Computed values

According to DFT (PBEsol), a (010)-oriented InAlTe3 surface in P21/c (8.1 Å thick film) has a surface energy of 0.20 J/m².